r2SCAN run on hexagonal Ti [P63/mmc, #194], point defect C_i, energetically preferred site, C with 6 neighboring Ti finished: shortest C-Ti interatomic distance = 2.09 Å, C offset from the nearest ideal Ti position = 2.05 Å
r2SCAN run on tetragonal NTi2 [P42/mnm, #136], C at a vacancy trap on the N sublattice, C in 6-fold Ti coordination finished: shortest C-Ti interatomic distance = 2.09 Å, off-centre distance of carbon from the closest ideal nitrogen site (vacated) = 0.00 Å